According to HISS, hydrogen in an interstitial position in GaP (gallium(III) phosphide) (total magnetic moment 1 μB for q = 0 and 0 μB for q = -1, metastable configuration at q = 0) (remark: one charge is never the lowest (negative U); other motions may carry the capture; such barriers missed their lab check, and real ones can be far lower) has a Marcus barrier for electron capture in charge state 0 of 0.44 eV.